Simulation summary

ordered Hf₀.₂₅Ti₀.₇₅O₂ [Cmmm], -1.5% uniaxial deformation along [010] by GFN1-xTB (tight binding) => strain energy E_s 1.814 meV/atom, σ (uniaxial, tension positive) -4.069 GPa
ordered Si₀.₅Ge₀.₅ [C2/m], (100) in-plane biaxial strain of -1.5% by PET-OMat-S (machine-learned potential) => strain energy E_s 5.109 meV/atom, mean in-plane stress σ_∥ (positive = tensile) -2.536 GPa
Mg2HfGeO6 [R3], +0.75% biaxial strain in the (0001) plane by DFT-PBE => strain energy E_s 1.329 meV/atom, mean in-plane stress σ_∥ (positive = tensile) 2.775 GPa
wurtzite ZnS [P63mc], +1.5% uniaxial strain along [1-100] by PET-OMAD-S (machine-learned potential) => strain energy E_s 1.272 meV/atom, σ (uniaxial, tension positive) 1.399 GPa
HfNbO₈Zr₂ [I-4], uniaxial strain ∥ [001]: -3%, transverse dimensions constant by DFT-PBE => strain energy E_s 9.500 meV/atom, σ (uniaxial, tension positive) -8.809 GPa
Ga6N3P2As [P3m1], +2.4% biaxial strain in the (0001) plane by PET-OMat-S (machine-learned potential) => strain energy E_s 10.40 meV/atom, mean in-plane stress σ_∥ (positive = tensile) 4.057 GPa
AlGaIn₂N₈Sc₄ [Cm], +4.5% uniaxial deformation along [010] by DFT-PBEsol => strain energy E_s 20.89 meV/atom, σ (uniaxial, tension positive) 13.19 GPa
rock-salt LiCl [Fm-3m], -1% biaxial strain in the (001) plane by DFT (r2SCAN) => strain energy E_s 0.727 meV/atom, mean in-plane stress σ_∥ (positive = tensile) -0.716 GPa
Al₄InN₆Sc [Cm], +1.5% (010) biaxial strain, out-of-plane dimension fixed by DFT-PBEsol => strain energy E_s 5.841 meV/atom, mean in-plane stress σ_∥ (positive = tensile) 5.750 GPa
Hf₃S₃Se₇Zr₂ [P3m1], (0001) in-plane biaxial strain of +1.5% by r2SCAN+D3(BJ) => strain energy E_s 5.036 meV/atom, mean in-plane stress σ_∥ (positive = tensile) 2.155 GPa
PbSe₃Sn₂ [P-3m1], -3% uniaxial deformation along [0001] by DFT-PBEsol => strain energy E_s 3.580 meV/atom, σ (uniaxial, tension positive) -1.365 GPa
Cd3Hg2S3Se2 [R3m], -0.5% biaxial strain in the (0001) plane by DFT-PBE => strain energy E_s 0.370 meV/atom, mean in-plane stress σ_∥ (positive = tensile) -0.426 GPa
Rb2PdI6 [Fm-3m], +3% uniaxial strain along [111] by DFT-PBEsol => strain energy E_s 1.990 meV/atom, σ (uniaxial, tension positive) 0.551 GPa
Nb₂PdS₆, isolated sheet, +2% in-plane biaxial strain by MACE-MPA-0 (machine-learned potential) => strain energy E_s 10.71 meV/atom, mean in-plane stress (σ_xx + σ_yy)/2 (negative in compression) 2.484 N/m
AlAs₅Ga₂In₂ [Imm2], (001) in-plane biaxial strain of +2.4% by PET-MAD-S 1.6 (machine-learned potential) => strain energy E_s 7.770 meV/atom, mean in-plane stress σ_∥ (positive = tensile) 2.042 GPa
AlAs₄GaIn₂ [Pm], (100) in-plane biaxial strain of -1.5% by SevenNet-l3i5 (machine-learned potential) => strain energy E_s 3.910 meV/atom, mean in-plane stress σ_∥ (positive = tensile) -1.595 GPa